Simulation summary

Compound  Theory  Remark  Energy of formation from CH4(g) and H2(g) [eV]
C2(ads) on Mo(110)  r2SCAN+rVV10//rev-vdW-DF2  the same calculation in rev-vdW-DF2 missed its lab check  1.78